{"compound": "Hf4RhAu", "space_group": "P4/mmm", "system": "Ti substituting for Hf (13-fold site), 1 in 16", "method": "optPBE-vdW", "electronic density of states near the Fermi level (within about 0.4 eV) [states/eV per atom]": 0.621}